According to r2SCAN+rVV10, MgGaAlTe3Se (space group P1) has a lattice vibrational free energy at 50 K of 29 meV/atom, a lattice vibrational free energy at 100 K of 23 meV/atom, a lattice vibrational free energy at 200 K of 0.0 meV/atom, a lattice vibrational free energy at 298 K of -33 meV/atom, a lattice vibrational free energy at 600 K of -180 meV/atom and a lattice vibrational free energy at 1000 K of -433 meV/atom.
At the DFT (r2SCAN) level, Zn2Si2As3P (space group C2) (remark: signs depend on the cell's orientation) shows a piezoelectric coefficient d14 of 1.7 pC/N, a piezoelectric coefficient d16 of -1.4 pC/N, a piezoelectric coefficient d21 of -0.2 pC/N, a piezoelectric coefficient d22 of -0.2 pC/N, a piezoelectric coefficient d23 of 0.1 pC/N and a piezoelectric coefficient d25 of 0.8 pC/N.